Simulation summary

[r²SCAN+rVV10] CdAlSbS [Pca2_1], (010) facet: semilocal ionisation energy = 5.14 eV, semilocal electron affinity = 3.56 eV
[r²SCAN+rVV10] Sr2Zn2As3 [C2/m], (010) facet, against: InP: semilocal ionisation energy = 3.43 eV, semilocal electron affinity = 3.08 eV
[r²SCAN+rVV10] Bi3SbO7 [P-1], (100) facet, against: water (remark: from the mean of two faces 1.4 eV apart): semilocal ionisation energy = 5.58 eV, semilocal electron affinity = 2.72 eV
[r²SCAN+rVV10] CdSiAsP [Cc], (20-1) facet: semilocal ionisation energy = 5.33 eV, semilocal electron affinity = 3.94 eV
[r²SCAN+rVV10] Cs2ZrO3 [Cmcm], (010) facet: semilocal ionisation energy = 4.10 eV, semilocal electron affinity = -0.31 eV
[r²SCAN+rVV10] Sr2LaBiO6 [P21/c], (11-1) surface (remark: from the mean of two faces 1.0 eV apart): semilocal ionisation energy = 4.80 eV, semilocal electron affinity = 2.27 eV
[DFT-r2SCAN] LiTaO2 [P6_3/mmc], (11-20) facet: semilocal ionisation energy = 3.50 eV, semilocal electron affinity = 1.36 eV
[r²SCAN+rVV10] Ba2InO3F [P4/nmm], (100) surface: semilocal ionisation energy = 3.83 eV, semilocal electron affinity = 0.98 eV
[r²SCAN+rVV10] Cu2BeSiTe4 [I-4], (102) surface: semilocal ionisation energy = 4.94 eV, semilocal electron affinity = 4.13 eV
[r²SCAN+rVV10] diopside (CaMgSi2O6) [C2/c], (110) facet (remark: about 1.0 eV more on a face of like energy): semilocal ionisation energy = 7.75 eV, semilocal electron affinity = 1.79 eV
[r²SCAN+D3] Na2ZrI6 [R-3], (0001) facet: semilocal ionisation energy = 6.59 eV, semilocal electron affinity = 4.50 eV
[r²SCAN+rVV10] monoclinic GaTe, (20-1) facet: semilocal ionisation energy = 4.92 eV, semilocal electron affinity = 3.62 eV; vs lab value: GaTe (C2/m): ionisation energy = 4.95 eV
[r²SCAN+D3] NdZnSbO [P4/nmm], (102) surface (remark: 4f levels left out): semilocal ionisation energy = 3.80 eV, semilocal electron affinity = 3.35 eV
[r²SCAN+rVV10] ZnIn2GeN4 [Pmn21], (110) surface: semilocal ionisation energy = 5.52 eV, semilocal electron affinity = 4.60 eV
[r²SCAN+U+rVV10] Ca2Ni3O8 [C2/m], (100) facet, atoms: as cut, against: InP: semilocal ionisation energy = 1.54 eV, semilocal electron affinity = 0.40 eV, barrier for electrons from InP without a hybrid = 3.92 eV, barrier for holes from InP without a hybrid = -3.83 eV, limiting barrier from InP without a hybrid = -3.83 eV
[r²SCAN+rVV10] Ga2MoO6 [Pbcn], (100) facet: semilocal ionisation energy = 8.59 eV, semilocal electron affinity = 6.46 eV
[r²SCAN+rVV10] Ga4SnSb2Se [I-42m], (102) facet: semilocal ionisation energy = 4.70 eV, semilocal electron affinity = 4.22 eV
[r²SCAN+rVV10] Ag2ZnSiSe3S [Cm], (001) facet: semilocal ionisation energy = 4.70 eV, semilocal electron affinity = 3.65 eV
[DFT-r2SCAN] Al8GeO14 [Pmc2_1], (100) facet, atoms: as cut (remark: a learned potential puts a cut that couldn't be used 0.40 J/m² lower): semilocal ionisation energy = 5.78 eV, semilocal electron affinity = 3.09 eV
[DFT-r2SCAN] HoTaO4 [C2/c], (110) facet, against: SiC (remark: 4f levels left out): semilocal ionisation energy = 5.70 eV, semilocal electron affinity = 1.07 eV, barrier for electrons from cubic SiC without a hybrid = 3.41 eV, barrier for holes from cubic SiC without a hybrid = -0.49 eV, limiting barrier from cubic SiC without a hybrid = -0.49 eV
[r²SCAN+rVV10] MgTeO4 [P2_1/c], (011) facet: semilocal ionisation energy = 8.28 eV, semilocal electron affinity = 5.82 eV
[r²SCAN+D3] Mg2HgTe3 [Cc], (010) surface: semilocal ionisation energy = 5.86 eV, semilocal electron affinity = 4.10 eV
[r²SCAN+rVV10] Sm4O4Se3 [Amm2], (100) facet, against: Si (remark: a learned potential puts a cut that couldn't be used 0.13 J/m² lower; 4f levels left out): semilocal ionisation energy = 5.00 eV, semilocal electron affinity = 3.38 eV
[DFT-r2SCAN] La3BiO6 [P2_1/m], (21-1) facet: semilocal ionisation energy = 5.57 eV, semilocal electron affinity = 2.35 eV